Calculated properties

AlLa<sub>2</sub>Zn<sub>2</sub> in Cmmm
functional: r2SCAN
states at the Fermi level per eV per atom of its element (La 5d): 1.45
states at the Fermi level per eV per atom of its element (La 4f): 0.14
states at the Fermi level per eV per atom of its element (Zn 3d): 0.016
states at the Fermi level per eV per atom of its element (Al 3p): 0.62

Ti2NbZn3 in P4/mmm
functional: r2SCAN
states at the Fermi level per eV per atom of its element (Ti 3d): 0.82
states at the Fermi level per eV per atom of its element (Nb 4d): 0.75
states at the Fermi level per eV per atom of its element (Zn 3d): 0.015

AgSnYb in P-6m2
functional: r2SCAN
states at the Fermi level per eV per atom of its element (Yb 5d): 0.13
states at the Fermi level per eV per atom of its element (Yb 4f): 2.13
states at the Fermi level per eV per atom of its element (Ag 4d): 0.023
states at the Fermi level per eV per atom of its element (Sn 5s): 0.006
states at the Fermi level per eV per atom of its element (Sn 5p): 0.15

Al<sub>2</sub>Co<sub>15</sub>Y<sub>2</sub> in R-3m
functional: r2SCAN
states at the Fermi level per eV per atom of its element (Y 4d): 0.37
states at the Fermi level per eV per atom of its element (Co 3d): 0.66
states at the Fermi level per eV per atom of its element (Al 3p): 0.27